- interstitial H in the Ru(10-10) subsurface, least strongly bound atom of the H adlayer (14.4 nm⁻², 10 per cell), lowest-energy site at a depth of up to 2.15 Å, other adatoms remaining on the surface: BEEF-vdW on rescaled rev-vdW-DF2 geometries (remark: the same calculation in rev-vdW-DF2 missed its lab check on pure metals) energy difference ΔE with respect to H at the surface adsorption site 0.74 eV
- Si0.5Ge0.5(100)-(2×1):Cl surface with one Cl bonded to each dimer atom, one impact of a neutral 50 eV Ar atom, incidence angle 75° to the normal, impact parameters 1.96 Å (Cl, 2.0 Å above the top) and 1.78 Å (Cl, 1.9 Å above the top), 0 K, depth zero at the highest host atom, positive inward, negative outward: r2SCAN molecular dynamics (remark: one trajectory, not a mean) nearest-neighbor distance dNN of the projectile at 137.9 fs 4.05 Å
- Al3InP4 (space group P-43m, #215), C_Al center, ordered alloy: r²SCAN r_min(C–P), charge state q = +1 1.98 Å, C off-site displacement, q = +1 0.02 Å, r_min(C–P), charge state q = 0 1.87 Å, C off-site displacement, q = 0 0.54 Å, r_min(C–P), charge state q = -1 1.84 Å, C off-site displacement, q = -1 0.87 Å
- a-InGaO (In:Ga = 3:1), O atom (neighbours Ga at 1.85 Å (which has 4 O), In at 2.10 Å (5 O), In at 2.19 Å (5 O), In at 2.64 Å (6 O)), no defects, quench #6, broadening = 1 eV, energy calibrated to expt. ZnO peak: r2SCAN with a full core hole (remark: not checked against measurements; a learned potential made the glass) absolute height of the 1st of 3 peaks in the oxygen K-edge absorption spectrum 0.96 Mb, σ_peak (O K-edge, 2nd of 3 peaks) 0.88 Mb, σ_peak (O K-edge XAS, peak 3 of 3) 0.39 Mb
- reaction Al(CH3CH(CH2)CH3)3(g) + Ru(C6H6)(chd)(g) → RuAl(s) + 2 C6H6(g) + 3 CH3C(CH2)CH3(g) + 5/2 H2(g), chd: 1,3-cyclohexadiene: r2SCAN+rVV10//rev-vdW-DF2 (remark: this method missed its lab check, putting depositions too far uphill) ΔE_rxn (electronic) 0.05 eV, free energy change of the reaction at 200 °C, 1 bar of each gas -4.34 eV, free energy change of the reaction at 300 °C, 1 bar of each gas -5.11 eV, free energy change of the reaction at 400 °C, 1 bar of each gas -5.89 eV
- hafnon (HfSiO4), V_Si–Ti_Hf, charge -1, spin 1/2, about C2v symmetry, nucleus: Si with 4 O at 1.62 to 1.64 Å, 4.28 Å from the atom with the most spin, mean of 2 alike: HSE06 (remark: the isotropic part lacks core polarization) isotropic hyperfine constant a(²⁹Si) 0.63 MHz, anisotropic ²⁹Si hyperfine constant b (A∥ = a + 2b) -0.13 MHz
- pristine Ni(111), ordered monolayer of the phosphonic acid C18H39O3P (R-PO(OH)2 → RPO3* + H2, R = octadecyl), coverage 3.21 molecules nm⁻², 1 per surface cell: rev-vdW-DF2 (remark: not checked against measurements) reaction energy per molecule relative to the uncoated surface and gas-phase molecules (negative = favorable) -2.18 eV, area-normalised energy of reaction between the uncoated substrate and the vapour (negative when exothermic) -7.0 eV/nm², work function of the bare surface 5.38 eV
- In interstitial near the amorphous Al2O3/amorphous InGaZn4O7 interface, 4.5 Å into the amorphous Al2O3 from interface 2, bonded to 6 O at charge +3, bonded to 1 Al + 1 O at charge +1: HSE06 (remark: one site in one model; one charge is only metastable; this method missed its lab check; includes rebonding) vertical defect level above the valence band edge of amorphous InGaZn4O7, charge state +1 to +2 1.27 eV, reorganisation energy released in charge state +2 after vertical charge transition from +1 1.31 eV, ΔQ (+2/+1) 3.8 amu^½ Å